We ran r2SCAN on Mg2N3Ta (Cmc21) and found that its spontaneous polarization is 101 μC cm⁻², its upper bound on the polarization switching barrier is 41.0 meV atom⁻¹, its potential-well depth of the polar phase (upper limit) is -30.5 meV atom⁻¹, its upper bound on the ideal switching field is 10.2 MV/cm and its E_nonpolar − E_polar is -30.5 meV atom⁻¹.